a free-standing (-111) film of 5 cation layers cut from monoclinic (P21/c) ZrO2, bare
functional: r2SCAN+rVV10
remark: this method missed its lab check
change from the bulk in the spacing between cation layers 1 and 2 (counted from the surface, mean of both faces): 0.5 %
change from the bulk in the spacing between cation layers 2 and 3 (counted from the surface, mean of both faces): 0.2 %

a free-standing (011) film of 10 cation layers cut from monoclinic (P21/c) Hf0.5Zr0.5O2, Hf and Zr in alternate planes, bare
functional: r2SCAN+rVV10
remark: this method missed its lab check
change from the bulk in the spacing between cation layers 1 and 2 (counted from the surface, mean of both faces): -17.4 %
change from the bulk in the spacing between cation layers 2 and 3 (counted from the surface, mean of both faces): 6.0 %
change from the bulk in the spacing between cation layers 3 and 4 (counted from the surface, mean of both faces): -2.9 %
change from the bulk in the spacing between cation layers 4 and 5 (counted from the surface, mean of both faces): 1.0 %
change from the bulk in the spacing between cation layers 5 and 6 (counted from the surface, mean of both faces): -1.2 %

free-standing HfO₂ slab (parent phase: antipolar orthorhombic Pbca, orientation: (210), cation layers: 12), indexed on a 10.0 × 5.2 × 5.0 Å cell, bare
functional: r2SCAN+rVV10
remark: this method missed its lab check
change from the bulk in the spacing between cation layers 1 and 2 (counted from the surface, mean of both faces): -17.7 %
change from the bulk in the spacing between cation layers 2 and 3 (counted from the surface, mean of both faces): 8.1 %
change from the bulk in the spacing between cation layers 3 and 4 (counted from the surface, mean of both faces): -4.5 %
change from the bulk in the spacing between cation layers 4 and 5 (counted from the surface, mean of both faces): 1.5 %
change from the bulk in the spacing between cation layers 5 and 6 (counted from the surface, mean of both faces): -0.9 %
change from the bulk in the spacing between cation layers 6 and 7 (counted from the surface, mean of both faces): 0.6 %